DFT results

| Compound | Space group | Functional | Wavelength of the reflectance dip [nm] | Reflectance at the dip [%] |
|---|---|---|---|---|
| Ca2RhB | R3m | r2SCAN+rVV10 | 660 | 50 |
| Ag2CuInSe4 | I-42m | r²SCAN | 600 | 26 |
| ZrRhCu4 | F-43m | r²SCAN | 390 | 46 |
| Ti2MoPt | P4/mmm | r²SCAN | 410 | 52 |